We ran r²SCAN+rVV10 on Cr4TiTe8 (space group P-3m1, trigonal) and found that its logarithmic volume derivative of the magnetic moment is 0.53 and its bulk modulus (K) is 48.9 GPa.
When ScFe4B4 (space group P4_2/n, tetragonal) is calculated with r²SCAN, the logarithmic volume derivative of the magnetic moment is 2.65 and the bulk modulus (K) is 180 GPa.
When MnZn5 (space group Cm) is calculated with r²SCAN, the logarithmic volume derivative of the magnetic moment is 0.87 and the bulk modulus (K) is 87.2 GPa.
We ran r²SCAN on Rh4Pt5 (space group I4/mmm, tetragonal) and found that its logarithmic volume derivative of the magnetic moment is 9.58 and its bulk modulus (K) is 236 GPa.
We ran r²SCAN on Y2CoC4 (space group Ibam, orthorhombic) and found that its logarithmic volume derivative of the magnetic moment is 2.10 and its bulk modulus (K) is 144 GPa.
We ran r²SCAN+rVV10 on TaV2Se6 (space group C2/m, monoclinic) and found that its logarithmic volume derivative of the magnetic moment is 0.39 and its bulk modulus (K) is 31.9 GPa.
When FeRh3Zn2 (space group P4/mmm) is calculated with r²SCAN, the logarithmic volume derivative of the magnetic moment is 0.37 and the bulk modulus (K) is 201 GPa.
We ran r²SCAN on Sc2TiCo2 (space group Immm, orthorhombic) and found that its logarithmic volume derivative of the magnetic moment is 12.2 and its bulk modulus (K) is 112 GPa.
We ran r²SCAN+U on CaBiCr2O8 (space group F222, orthorhombic) and found that its logarithmic volume derivative of the magnetic moment is 0.72 and its bulk modulus (K) is 96.8 GPa.
We ran r²SCAN on Ti4VGa3 (space group I4/mcm, tetragonal) and found that its logarithmic volume derivative of the magnetic moment is 1.55 and its bulk modulus (K) is 126 GPa.
We ran r²SCAN on Mg3MnNi2 (space group Fd-3m) and found that its logarithmic volume derivative of the magnetic moment is 1.01 and its bulk modulus (K) is 74.8 GPa.
When NiCu3 (space group P-6m2) is calculated with r²SCAN, the logarithmic volume derivative of the magnetic moment is 3.33 and the bulk modulus (K) is 176 GPa.
When Mn2Pt9Ga (space group P4/mmm, tetragonal) is calculated with r²SCAN, the logarithmic volume derivative of the magnetic moment is 0.46 and the bulk modulus (K) is 231 GPa.
We ran r²SCAN+rVV10 on Ba5Bi2P (space group C2/c, monoclinic) and found that its logarithmic volume derivative of the magnetic moment is -0.10 and its bulk modulus (K) is 25.0 GPa.
We ran r²SCAN on Cu6TaO8 (space group I422, tetragonal) and found that its logarithmic volume derivative of the magnetic moment is 1.80 and its bulk modulus (K) is 128 GPa.
We ran r²SCAN on HoCr4Al8 (space group I4/mmm, tetragonal) (remark: 4f moments left out) and found that its logarithmic volume derivative of the magnetic moment is 1.01 and its bulk modulus (K) is 97.7 GPa.